Simulation summary

r²SCAN with HSE06's shift run on non-crystalline boron silicon oxynitride (Si/(B+Si) = 0.46, N/(N+O) = 0.25) (remark: a learned potential made the glass) finished: calculated Tauc band gap = 5.63 eV, index of refraction at 633 nm = 1.583
r²SCAN with HSE06's shift run on non-crystalline Ta0.72Ti0.28O2.36 (remark: a learned potential made the glass) finished: calculated Tauc band gap = 4.43 eV, index of refraction at 633 nm = 2.162